Computed values

Task: estimate the DFT-PBEsol result for orthorhombic Al2ScYN4 in Fmmm, No. 69.
Answer: hole eff. mass (directional harmonic avg.) 0.438 m_0 and total energy minus that of the Pmm2 configuration in which 46% of pairs are unlike 30.52 meV/atom